La4O15SrTi4 [No. 150] by PBEsol, of the electrons alone, at long wavelengths => optical index n 2.488, optical birefringence 0.103
CaHNbO4 [No. 8] by r2SCAN => computed minimum direct energy gap 2.88 eV
dibarium nitride [No. 166] by r²SCAN, for the best-conducting or the mean polarisation => photon energy for an interband contribution of 1 to the imaginary permittivity (light polarized along the best-conducting direction or polarization-averaged) 0.33 eV, Epl of the lowest plasmon mode (best-conducting or average polarization) 8.31 eV
NaInS2 [R-3m], temperature: 300, bands: hse06, carriers: holes, doping: 19 by r²SCAN's bands fitted to HSE06's (with spin-orbit coupling) => bandgap of the input band structure (HSE06 with SOC) 2.80 eV
Ac2ClTe3 [No. 14] by r²SCAN+D4 => computed Kane energy EP of the lowest direct interband transition 7.77 eV
Al2BaPd2 [No. 139] by r2SCAN => spectral bandwidth of optical hyperbolicity 0.00 eV, C* value in CIELAB colour space 12, lightness in CIE L*a*b* colour space 88, a* (redness/greenness) -3, b* component in CIE L*a*b* color space 11, lowest plasma energy ħω_p over all polarisations 3.40 eV
AgAl4Li3Te8 [No. 81] by r2SCAN => volumetric mass density 4.31 g/cm³, E_compound − E_competing phases -1 meV/atom, cohesive energy 3.26 eV per atom
magnesium orthotellurate [No. 146] by r²SCAN, of the electrons alone, at long wavelengths => optical index n 1.797, optical birefringence 0.008